Computed values

HSE06 predicts that Sr(Al) in wurtzite aluminum nitride (P6_3mc) (charge +1, spin 1, about Cs symmetry, nucleus: Sr with 5 N at 2.28 to 2.90 Å, part of the defect, 2.3 Å from the atom with the most spin) (remark: the isotropic part lacks core polarization) has an isotropic ⁸⁷Sr hyperfine coupling constant of -26.5 MHz and an axial part (A∥ − A_iso)/2 of the ⁸⁷Sr hyperfine interaction of -6.19 MHz.
RPBE//r²SCAN+rVV10 gives a neutral S atom on C's site in 4H-SiC(11-20) with an adlayer of H (periodic cell with a 1.07 nm² cross section) (remark: r2SCAN+rVV10 missed its lab check; the dopant has lost some of that site's bonds) an E_seg,5→surf (negative if favorable) of -1.81 eV and a segregation energy from the fifth atomic layer to the top atomic layer, with that site's H gone to the gas as ½ H2 (negative if favourable) of -2.60 eV.
B3LYP-D4/C-PCM gives the third intermediate in the aqueous cleavage of the Si-Si bond of SiF3-Si(SiH3)2GeH3 (a cluster model of SiGe) by HF2⁻ (3 further explicit waters, etchant at 1 mol/L, associative path; at this point: with the bond broken and a new group on the center) a Si–Si_LG distance (LG: leaving group) of 4.646 Å.
DD-r²SCAN predicts that Mg on Hf's site next to W on Hf's site in monoclinic HfO2 (P21/c) (in its lowest form at each charge) (remark: not checked against measurements) has an Ω_rel at q = 0 of -6.5 Å³, a rate of change of formation energy with (001) in-plane biaxial tensile strain at charge 0 of 119 meV/% and a dE_f/dε (uniaxial stress ∥ [100], tensile ε > 0, q = 0) of 31 meV/%.
rev-vdW-DF2 gives Al(C2H5)F2(a) → AlF2(a) + C2H5(a) at the Al-terminated NiAl(100) surface (remark: this method puts whole depositions too far uphill) a reaction energy E_rxn, non-interacting separate adsorbates of 0.07 eV.
HSE06 on r²SCAN geometries predicts that a Ga atom (bonded to 5 O at 1.89 to 2.15 Å) in amorphous In-Ga oxide (In:Ga = 1:1) (defect-free, quenched sample 8) (remark: such values missed their lab check; a learned potential made the glass; the sign means little, as η is near 1) has a nuclear quadrupole coupling constant C_Q of ⁷¹Ga of 15.8 MHz.
RPBE//rev-vdW-DF2 predicts that the reaction N2H4* → 2 NH2* on Ru(10-15) precovered with 0.6 cymene per nm² (1.69 nm² cell, cymene: p-cymene) (remark: the search may have missed a lower arrangement of the layer; the clean surface's cell may differ in width) has a ΔE_TS relative to the clean surface (gas-phase reference for both) of 0.39 eV.
r²SCAN+rVV10 on rescaled rev-vdW-DF2 geometries predicts that O diffusion into the Si/Ti-terminated TiSi(210) surface (axes b < c < a, 1.0 O atoms/nm², from its most stable site on the surface to that up to 2.15 Å deep) (remark: not checked against measurements) has an overall ΔE‡ (no ZPE correction) of 2.13 eV.
HSE06//r²SCAN+rVV10 predicts that initially bare 4H-SiC(11-20), after adsorbing 3.7 HBr per nm² (1.07 nm² cell) (remark: r2SCAN+rVV10 missed its lab check on level shifts) has a ΔE_vac vs. the unmodified surface (referenced to the potential deep in the slab) of 0.34 eV.
LAK with a full core hole on r²SCAN geometries gives an O atom (neighbours Ga at 1.89 Å (which has 4 O), Zn at 2.00 Å (4 O), In at 2.15 Å (5 O), Zn at 2.16 Å (3 O); 2.4 Å from the defect) at an O vacancy (charge 0; the missing O was bonded to 1 Ga and 3 Zn; nearest metals Zn at 1.5 Å, Ga at 2.2 Å, Zn at 2.4 Å, Zn at 2.6 Å and Ga at 3.1 Å) in a-InGaZnO (In:Ga:Zn = 1:3:6) (remark: such values missed their lab check; a learned potential made the glass; it may ionize in a larger cell) a defect-induced shift of the same atom's O K-edge onset of -0.69 eV and an E_centroid(with defect) − E_centroid(without defect) for the same atom's O K-edge absorption of -0.39 eV.
r²SCAN+rVV10 predicts that Pd on Ga's site in GaAlSb2 (P-4m2) (an ordered alloy) has a Bader charge of the Pd atom in charge state 0 of -0.42 e and a Bader charge of the Pd atom in charge state -2 of -0.49 e.
r2SCAN predicts that ZnSe (F-43m) with Li replacing 3.12% of the Zn atoms (6.9×10²⁰ cm⁻³) (neutral dopants in a periodic supercell, undoped r2SCAN lattice parameters) (remark: the same calculation in HSE06 missed its lab check) has a relative change in the optical effective mass due to spin-orbit coupling for the undoped host at the same hole density in the rigid-band approximation of 22 %.
ωB97M-V//ωB97X-D3(BJ) predicts that the gas-phase dissociation FeCpEt(CO)2⁺ → FeEt(CO)2 + Cp⁺ (remark: not checked against measurements) has an energy of dissociation at 0 K of 4.39 eV.
r2SCAN gives InAlP2 (P-4m2) with Sn on 12.5% of the In sites (1.4×10²¹ cm⁻³) (ordered alloy, periodic array of neutral dopants, at the undoped r2SCAN lattice, no spin-orbit coupling) (remark: not checked against measurements) a VBM energy of the doped crystal relative to the pristine VBM, after alignment at the host cores of -0.063 eV, an unfolded weight at the valence band edge E_v of 98 %, a Sn character of the VBM of 1.1 %, a spin splitting at the top of the valence band (E_minority − E_majority) of 0.003 eV, an energy shift of the bottom of the conduction band on doping, with the cores of the host atoms lined up of -0.117 eV and a Bloch character retained by the conduction band edge of 99 %.
r²SCAN+rVV10 predicts that rs-AlN with 4.17 cation% Ga and 4.17 cation% Y (zero external stress, random alloy modelled by one Al44Ga2Y2N48 SQS) (remark: not checked against measurements) has a unit-cell edge length a of 4.092 Å.
r²SCAN with HSE06 band edges gives Mn(In) in ordered In0.25Al0.75P (P-43m) (chemically ordered alloy, growth conditions giving the lowest formation energy, Δμ(Mn) = -0.71 eV, Δμ(In) = -0.25 eV with respect to elemental Mn and In) (remark: the defect may not keep this charge in a larger cell; not checked against measurements) a formation energy at the VBM for charge state -2 of 5.15 eV.